Simulation summary

compound	space group	system	method	electronic DOS in a window of about ±0.4 eV centered on the Fermi energy [states/eV per atom]
LaAu3In4	P4/mmm	Pd substituting for Au (5-fold site), 1 in 12	DFT-PBEsol	0.437